Computed values

Formula  Space group  System  Method  Remark  Result
bare α-Al2O3(0001)  -  N atom (in C8H24N4Ta; bonded to 2 C and Ta; one of 2 alike) of reacted Ta(NMe2)5 (split into C8H24N4Ta (on Al and O) and C2H6N (on Al)), coverage 0.73 per nm²  HSE06 ΔSCF on r²SCAN+rVV10 geometries  its lab check passed, but had no case like this; other products may be lower  N 1s binding energy (referenced to the vacuum level of the adsorbate-free surface, calibrated to one measured line) 403.93 eV
antipolar o-ZrO$_{2}$ (Pbca)  -  clamped to the polar phase's (111) plane at -3% biaxial strain, in its own lowest orientation  r²SCAN+rVV10  not checked against measurements  min(a$_{pc}$, b$_{pc}$, c$_{pc}$) 4.994 angstrom; middle pseudocubic lattice parameter 5.024 angstrom; length of the longest pseudocubic cell edge 5.201 angstrom
baddeleyite-type HfO$_{2}$  -  $\mathrm{H_{i}}$–$\mathrm{F_{i}}$ complex, charge +1, C1 symmetry, local vibrational mode: the highest of 3, mainly a stretch of O-H  HSE06 at r²SCAN's lattice  -  harmonic frequency ω 3623 cm^-1
the gas-phase abstraction Ni(acac)2 + OH → Ni(CH3C(O)CHC(CH2)O)(acac) + H2O  -  acac: acetylacetonate  PBE0-D3(BJ)//ωB97X-D3(BJ)  the same calculation in ωB97M-V missed its lab check on transition metals' reaction enthalpies; a ground state's spin is unsure  H(products) − H(reactants) at 298 K -100.0 kJ mol⁻¹
SiO$_{2}$ layer on Si(110)  -  Si dangling bond (backed by three Si, a centre of the Pb family) near the interface, 0.7 Å into the Si from interface 2, total charge 0, reaction: Si• + H2O → Si-OH + H  r²SCAN+rVV10  one path at one site in one model; the bonds that change differ from those named; the released atom ends up bonded, not free; the products have a lower arrangement; not checked against measurements  reverse reaction barrier 0.57 eV
gaseous BH3(NH3)⁺  -  doublet, cation of: amminetrihydridoboron  ωB97X-D3(BJ)  -  shortest center-to-ligand B-H distance 1.178 angstrom; longest B(center)–H(ligand) distance 1.274 angstrom; B–N distance 1.558 angstrom; smallest H–B–H bond angle 55 degrees; ∠(H–B–H)_max 120 degrees; narrowest H–B–N angle 114 degrees
bare W(110)  -  tetrakis(dimethylamido)hafnium adsorbed on a full inhibitor layer of 1-hexyne (bound by BuCCH → C6H9* + ½ H2; 5.4 per nm²), less one molecule per cell,, 1.48 nm² cell  r²SCAN+rVV10  not checked against measurements  E$_{ads}$ of the molecule (negative = bound) -0.59 eV
wurtzite GaN  P63mc  O on N's site next to interstitial H, charge 0  r2SCAN  -  Q_N (Bader, single atom at r = 3.6 Å from the defect centre) -1.60 e; average Bader charge of 2 Ga atoms 3.8 Å from the defect center 1.61 e; Q_N (Bader, single atom at r = 4.1 Å from the defect centre) -1.62 e
gas-phase reaction WO2I2 + H2 → WO2HI + HI  -  -  r²SCAN-D4//PBE0-D3(BJ)  not checked against measurements  molar enthalpy of reaction, Δ_rH_m, at 298 K 128.2 kJ mol⁻¹
gaseous CF2  -  name: difluorocarbene  r²SCAN-D4//ωB97X-D3(BJ)  -  adiabatic ionisation energy 11.02 eV
unimolecular gas-phase decomposition of Mn(O$_{2}$CH) to Mn + O$_{2}$CH  -  -  r²SCAN-D4//ωB97X-D3(BJ)  not checked against measurements  bond dissociation energy at 0 K 4.03 eV
clean (110)-oriented RuAl surface  -  Cl atom (bonded to W, and to Al and 2 Ru of the surface) of intact adsorbed WCl6, coverage 1.00 per nm²  PBEsol ΔSCF on r²SCAN+rVV10 geometries  its lab check passed, but had no case like this; at best metastable, as a reacted form is lower  Cl 2p3/2 core-electron binding energy (CEBE) from E$_{F}$ on a scale anchored to one measured line 199.51 eV
gaseous Re(OH)4⁻  -  triplet, anion of: tetrahydroxorhenium  B2GP-PLYP-D3(BJ)//ωB97X-D3(BJ)  the singlet is spin-contaminated, so the true gap is probably about twice this; a ground state's spin is unsure  relative electronic energy of the singlet (triplet = 0) 0.34 eV
gas-phase reaction Co(MeCp)(chd) → Co(chd) + MeCp  -  chd: 1,3-cyclohexadiene  PBE0-D3(BJ)  -  r$_{min}$(Co–C), leaving ligand, reactant 2.029 angstrom; longest Co–C distance to the leaving group in the reactant 2.083 angstrom; total Wiberg-Mayer bond order to the leaving ligand 1.20; atoms-in-molecules (AIM) charge on the leaving ligand in the reactant -0.31 e; electronic dissociation energy with fragments kept at their geometries in the reactant 462 kJ mol⁻¹
ferroelectric orthorhombic (Pca2_1) HfO$_{2}$ with 1.56% uncompensated oxygen vacancies (per O site)  -  (001) film at +2% biaxial strain, Hf32O63 cell, uniform polarization reversal with the polar and spacer layers swapping roles  r2SCAN  not checked against measurements  polarization reversal barrier 23.8 meV per formula unit; energy of the switched state referenced to the as-built state, dopants staying on the same sites 9.9 meV per formula unit; spontaneous polarization P$_{s}$ (half the switched charge along c) 44.3 μC/cm2
amorphous WO3 with 4.1 OH per nm² (a model of tungsten's native oxide)  -  reaction [C2H3O2]* + Hf(NMe2)4 → NMe2* + [C2H3O2]Hf(NMe2)3 (Hf(NMe2)4 = tetrakis(dimethylamido)hafnium) at a full inhibitor layer of acetic acid (bound by AcOH + OH* → C2H3O2* + H2O; 3.4 per nm²), less one molecule per cell,, 1.46 nm² cell, gas at 10 Pa  transition-state theory on rev-vdW-DF2//r²SCAN+rVV10  not checked against measurements; from a constrained structure, not a true saddle; may be too low, as electrons probably enter the slab's coarsely sampled conduction band; one patch of a glass that a learned potential made; with estimated vibrations  log10 of the net rate per site in s⁻¹ at 150 °C, for this reaction in the absence of competing ones -11.8; log10 of the net rate per site in s⁻¹ at 250 °C, for this reaction in the absence of competing ones -10.6; log10 of the net rate per site in s⁻¹ at 350 °C, for this reaction in the absence of competing ones -9.8
the Σ7 (111) twist grain boundary in diamond-cubic Ge  -  -  HSE06  from thin grains and few k-points, so it can be tenths of an eV off; may depend on the cell's size  calculated band gap E$_{g}$ 0.66 eV; highest occupied level minus bulk valence band maximum -0.03 eV; E$_{LUL}$ − E$_{CBM}$,bulk -0.09 eV
ordered In$_{0.125}$Al$_{0.875}$N  Cm  $\mathrm{Ta_{In}}$ defect, an ordered alloy, with the pure elements as reservoirs  rev-vdW-DF2 with HSE06 band edges  not checked against measurements  formation energy for E$_{F}$ in the middle of the band gap -1.95 eV; stable charge state q at midgap E$_{F}$ 2 e
CH$_{3}$C(O)$_{2}$CHC(C)O on Mo(110)  -  -  rev-vdW-DF2  -  shortest C–Mo bond length between adsorbate and surface 2.07 angstrom; shortest O–Mo bond length between adsorbate and surface 2.11 angstrom; longest carbon-carbon bond length in the adsorbate 1.53 angstrom; longest C-O bond length in the adsorbate 1.46 angstrom
gas-phase dissociation SiHMe2Cl⁻ → SiHMeCl + CH3⁻  -  -  ωB97M-V//ωB97X-D3(BJ)  not checked against measurements; the ion is at best metastable  fragmentation energy at 0 K 3.16 eV
hydrolysis of the Si–C bond in Si(OH)$_{3}$-CH$_{2}$SiH$_{3}$ (a cluster model of SiC or SiCO) by water in aqueous solution  -  1 further explicit water, in pure water, direct path with no adduct  PBE0-D3(BJ)/SMD//B3LYP-D4  this method missed its lab check; the change with temperature is unreliable  log10 of the Eyring rate constant per bond (s⁻¹) in pure water at 80 °C -16.1; log10 of the Eyring rate constant per bond (s⁻¹) in pure water at 160 °C -12.1
an isolated pair of neutral H and In atoms  -  lowest electronic state found  scalar-relativistic r²SCAN  -  HOMO eigenvalue at an interatomic distance of 0.05 Å -4.35 eV; HOMO eigenvalue at an interatomic distance of 0.07 Å -4.34 eV; HOMO eigenvalue at an interatomic distance of 0.1 Å -4.31 eV; HOMO eigenvalue at an interatomic distance of 0.125 Å -4.29 eV; HOMO eigenvalue at an interatomic distance of 0.15 Å -4.29 eV; HOMO eigenvalue at an interatomic distance of 0.2 Å -4.28 eV
gaseous AlMe2(OCH2CF3)⁺  -  doublet, rearranged, cation of: dimethyl(2,2,2-trifluoroethoxo)aluminium  ωB97X-D3(BJ)  -  Hirshfeld atomic charge of Al 0.64 e; unpaired spin population on aluminum from Hirshfeld analysis 0.12
columnar-ordered Sc-substituted wurtzite AlN (Sc on 16.7% of cation sites, filled columns parallel to the c axis)  -  stress-free, Al40Sc8N48 cell  r2SCAN  the same calculation in r2SCAN+rVV10 missed its lab check  k$_{t}$^2 11.4 %
pristine Pt(111)  -  reaction MoCl5 → MoCl4* + Cl*, 1.07 nm² cell, gas at 10 Pa  transition-state theory on rev-vdW-DF2//r²SCAN+rVV10  this method missed its lab check on sticking probabilities; includes a change of the surface's moments; its electronic state is in doubt; the product can fall back, so it assumes a further step that takes 1 s  log10 of the net rate per site in s⁻¹ at 150 °C, for this reaction in the absence of competing ones 1.0; log10 of the net rate per site in s⁻¹ at 250 °C, for this reaction in the absence of competing ones 0.9; log10 of the net rate per site in s⁻¹ at 350 °C, for this reaction in the absence of competing ones 0.8; log10 of the net rate per site in s⁻¹ at 450 °C, for this reaction in the absence of competing ones 0.8
isolated C⁰–Ag⁰ atom pair  -  lowest electronic state found, relative to the separate atoms  scalar-relativistic CCSD(T)  not checked against measurements  E$_{int}$ at R = 0.45 Å 795.3 eV; E$_{int}$ at R = 0.5 Å 595.7 eV; E$_{int}$ at R = 0.6 Å 336.0 eV; E$_{int}$ at R = 0.7 Å 187.8 eV; E$_{int}$ at R = 0.8 Å 107.0 eV; E$_{int}$ at R = 0.9 Å 62.70 eV
the reaction SiCl2* → SiCl* + Cl* on Cu(111)  -  -  optB88-vdW//rev-vdW-DF2  the same calculation in rev-vdW-DF2 missed its lab check  transition-state energy relative to the adsorbed reactant 0.36 eV; E$_{TS}$ relative to the gas-phase reactant -1.49 eV
TaBr$_{5}$ surface species on a TaSi$_{2}$(10$\bar{1}$2) slab with silicon termination  -  -  r²SCAN+rVV10//rev-vdW-DF2  the same calculation in rev-vdW-DF2 missed its lab check; some starts fell apart, so it may be short-lived  adsorption energy E$_{ads}$ (negative = bound) -2.22 eV; formation energy referenced to solid Ta and gas-phase HBr and H$_{2}$ -6.36 eV
one In atom on free-standing monolayer h-BN with a single B vacancy whose 3 rim atoms are replaced by O  -  -  HSE06+rVV10 on r²SCAN+rVV10 geometries  the same calculation in r2SCAN+rVV10 missed its lab check  E$_{b}$ at the lowest-energy site, relative to the free atom (positive = bound) 0.43 eV; transition-state energy for penetration relative to the free atom 4.56 eV; ΔE at the most stable site, relative to an adatom on the defect-free sheet -0.13 eV; energy of the penetration transition state referenced to the adatom on the pristine sheet 4.87 eV
the reaction Mo(NH)F* → Mo(HF)N* on Mo/N-terminated β-Mo2N(001)  -  -  optB88-vdW//rev-vdW-DF2  this method puts whole depositions too far uphill  reaction energy with each species adsorbed separately 2.08 eV
dimerized Si(100)-(2×1) surface saturated with one H atom per dimer atom  -  reaction Si-H* + BuSH → Si-SBu* + H2 (BuSH = butanethiol), 1.18 nm² cell, gas at 10 Pa  transition-state theory on optB88-vdW//r²SCAN+rVV10  r2SCAN+rVV10 missed its lab check on sticking probabilities; with estimated vibrations  lg(k/s⁻¹) for the reaction starting from the adsorbed state, 250 °C -3.2
second transition state in the aqueous cleavage of the Si-O bond of SiH2(OSiH3)-OSiH3 (a cluster model of hydrogen silsesquioxane) by water (helped by H3PO4)  -  3 further explicit waters, etchant at 1 mol/L, associative path; at this point: Si-O breaks and H transfer  ωB97M-V/SMD//B3LYP-D4  -  Si-O Wiberg bond order (bond to the leaving group) 0.38; IAO charge on the central Si atom 1.33 e; IAO atomic charge on the departing O atom -0.91 e